First-principles data

K2Mg2Si2O7 [P-31m], at 3 GPa
functional: HSE06 hybrid DFT
relative change in volume ΔV/V0: -2.369 %

AsAt3 [R-3], at 6 GPa
functional: HSE06+D3
relative change in volume ΔV/V0: -24.95 %

hexagonal hafnium(IV) telluride [P63mc], pressurized to 1.5 GPa
functional: r2SCAN+D3(BJ)
relative change in volume ΔV/V0: -4.940 %

CaZrN2 [R-3m], at 4 GPa
functional: r2SCAN meta-GGA
relative change in volume ΔV/V0: -2.163 %

MgZnO2 [P4/nmm], at 4.5 GPa
functional: r2SCAN meta-GGA
relative change in volume ΔV/V0: -2.327 %

tetragonal Sc2GaAlN4 [P4/mmm], pressurized to 3 GPa
functional: HSE06 hybrid DFT
relative change in volume ΔV/V0: -1.282 %

Sn5Ge2Si3 [R3m], at 2 GPa
functional: DFT (PBEsol)
relative change in volume ΔV/V0: -3.476 %

VRuCoSi3 [R3m], at 3 GPa
functional: r2SCAN meta-GGA
relative change in volume ΔV/V0: -1.510 %

tetragonal Al3NAs2 [I-4m2], pressurized to 4 GPa
functional: r2SCAN meta-GGA
relative change in volume ΔV/V0: -3.687 %

trigonal Ti3S2Te4 [P3m1], pressurized to 2 GPa
functional: r2SCAN+rVV10
relative change in volume ΔV/V0: -5.409 %

rhombohedral Sr3CuAg2As3 [R32], pressurized to 2 GPa
functional: r2SCAN meta-GGA
relative change in volume ΔV/V0: -3.268 %

rhombohedral Ga5Al2P3Sb4 [R3m], pressurized to 6 GPa
functional: r2SCAN meta-GGA
relative change in volume ΔV/V0: -7.569 %

chalcopyrite silver aluminum disulfide [I-42d], pressurized to 1 GPa
functional: r2SCAN meta-GGA
relative change in volume ΔV/V0: -1.371 %

ZnGePAs [R3m], at 2 GPa
functional: r2SCAN meta-GGA
relative change in volume ΔV/V0: -2.645 %

tetragonal Zr2RuIn [P4/mmm], pressurized to 4 GPa
functional: r2SCAN meta-GGA
relative change in volume ΔV/V0: -3.116 %

trigonal In3NPAs [P3m1], pressurized to 4 GPa
functional: r2SCAN meta-GGA
relative change in volume ΔV/V0: -4.751 %

Ag2CuTaTe4 [P-42m], at 1.5 GPa
functional: r2SCAN meta-GGA
relative change in volume ΔV/V0: -5.409 %

rhombohedral Al2B3N5 [R3m], pressurized to 10 GPa
functional: r2SCAN meta-GGA
relative change in volume ΔV/V0: -3.285 %

rhombohedral LaAuO2 [R-3m], pressurized to 4 GPa
functional: r2SCAN meta-GGA
relative change in volume ΔV/V0: -3.487 %

Cs2TeCl4I2 [I4/mmm], at 4.5 GPa
functional: r2SCAN meta-GGA
relative change in volume ΔV/V0: -18.19 %

tetragonal Tl2HgSiSe4 [I-42m], pressurized to 2 GPa
functional: HSE06 hybrid DFT
relative change in volume ΔV/V0: -6.521 %

rhombohedral aluminum trichloride [R-3], pressurized to 3 GPa
functional: HSE06+D3
relative change in volume ΔV/V0: -11.94 %

TiPt2Se6 [P-3m1], at 2 GPa
functional: r2SCAN+D3(BJ)
relative change in volume ΔV/V0: -5.062 %

trigonal ordered PtSe1.2Te0.8 [P3m1], pressurized to 1.5 GPa
functional: r2SCAN+D3(BJ)
relative change in volume ΔV/V0: -2.680 %

tetragonal Tl2CdZnF6 [P4/mmm], pressurized to 8 GPa
functional: r2SCAN meta-GGA
relative change in volume ΔV/V0: -8.266 %

trigonal GaAlAsSb [P3m1], pressurized to 6 GPa
functional: r2SCAN meta-GGA
relative change in volume ΔV/V0: -7.625 %

tetragonal Ge3Si2C [I-4m2], pressurized to 10 GPa
functional: r2SCAN meta-GGA
relative change in volume ΔV/V0: -7.918 %

tetragonal ordered Hf0.5Zr0.5O2 [P-4m2], pressurized to 10 GPa
functional: r2SCAN meta-GGA
relative change in volume ΔV/V0: -4.498 %

rhombohedral hafnium(IV) selenide [R-3m], pressurized to 2 GPa
functional: HSE06+D3
relative change in volume ΔV/V0: -6.900 %

chalcopyrite zinc silicon diarsenide, pressurized to 3 GPa
functional: DFT (PBEsol)
relative change in volume ΔV/V0: -3.594 %

wurtzite beryllium monoxide, pressurized to 6 GPa
functional: r2SCAN meta-GGA
relative change in volume ΔV/V0: -2.554 %

rhombohedral ordered Cd0.25Zn0.75S [R3m], pressurized to 6 GPa
functional: r2SCAN meta-GGA
relative change in volume ΔV/V0: -6.907 %